LaAuOS (Cmme) / r²SCAN+rVV10 / calculated max. energy gap near EF: 1.192 eV / calculated ε(lowest unoccupied) − ε(highest occupied): 1.192 eV
InGa7Te2Se6 (P1), neutral antisite selenium on the tellurium sublattice (Se_Te) (next to 1 Ga and 2 In), 32-atom cell / MS1 / calculated max. energy gap near EF: 0.622 eV / calculated ε(lowest unoccupied) − ε(highest occupied): 0.622 eV